Simulation summary

LaRh2ZnSi [P4/nmm] by DFT (r2SCAN) -> nearest-neighbour Rh–Si distance 2.40 Å, nearest-neighbour Rh–Zn distance 2.61 Å, nearest-neighbour La–Rh distance 3.07 Å
RbTlThBr6 [P-31c] by r2SCAN+rVV10 -> nearest-neighbour Th–Br distance 2.84 Å, nearest-neighbour Tl–Br distance 3.30 Å, nearest-neighbour Rb–Br distance 3.41 Å
CaCF [C2/m] by DFT (r2SCAN) -> shortest C–C bond length 1.25 Å, nearest-neighbour Ca–F distance 2.32 Å
In₃Ir₂ [#164] by DFT (r2SCAN) -> nearest-neighbour Ir–In distance 2.72 Å
NiHgNa₂F₆ [#14] by r2SCAN+U -> nearest-neighbour Ni–F distance 1.99 Å, nearest-neighbour Hg–F distance 2.24 Å, nearest-neighbour Na–F distance 2.26 Å
Gd2TiMoO8 [I-4] by DFT (r2SCAN) -> nearest-neighbour Mo–O distance 1.78 Å, nearest-neighbour Ti–O distance 1.85 Å, nearest-neighbour Gd–O distance 2.37 Å
TlPuAs₂O₈ [#12] by r2SCAN+U -> nearest-neighbour As–O distance 1.63 Å, nearest-neighbour Pu–O distance 2.10 Å, nearest-neighbour Tl–O distance 2.86 Å
CH₃NdO₇S [#78] by r2SCAN+rVV10 -> nearest-neighbour H–O distance 0.97 Å, nearest-neighbour H–C distance 1.10 Å, nearest-neighbour C–O distance 1.26 Å, nearest-neighbour S–O distance 1.46 Å, nearest-neighbour Nd–O distance 2.36 Å
RbPu4O12 [P-1] by r2SCAN+U -> nearest-neighbour Pu–O distance 1.83 Å, nearest-neighbour Rb–O distance 2.91 Å
InCuRhZr [#216] by DFT (r2SCAN) -> nearest-neighbour Rh–In distance 2.79 Å, nearest-neighbour Zr–Cu distance 2.79 Å, nearest-neighbour Zr–Rh distance 2.79 Å
Sc₅Y₃ [#123] by DFT (r2SCAN) -> shortest Sc–Sc bond length 3.23 Å, nearest-neighbour Y–Sc distance 3.44 Å, shortest Y–Y bond length 3.55 Å
Yb4Si2O7S3 [I41/amd] by DFT (r2SCAN) -> nearest-neighbour Si–O distance 1.62 Å, nearest-neighbour Yb–O distance 2.26 Å, nearest-neighbour Yb–S distance 2.76 Å